Simulation summary

crystal	system	theory	avg. bond length (stretching bonds) [Å]	Cartesian force constant of the bonded pair projected onto the bond axis [eV/Å²]	weight of the assigned motion in the band [%]
SiO2(101) (α-cristobalite, 4.9 single silanols/nm²)	band of the Si-O stretch of OH bonded to Si (mixed with the bend of OH bonded to Si; motion of the slab's own bonds; 6 modes per cell) at the reacting site before the step O-H* + Mo(NMe2)4 → O-Mo(NMe2)3* + HNMe2, 1.6 nm² surface cell	r²SCAN+rVV10	1.630	26.3	54